DFT results

- Ba$_{9}$Ca$_{2}$Sr$_{4}$ in P$\bar{3}$m1: r²SCAN minimum Sr–Sr interatomic distance 4.16 Å, minimum Ba–Ba interatomic distance 4.18 Å, minimum Ba–Ca interatomic distance 4.20 Å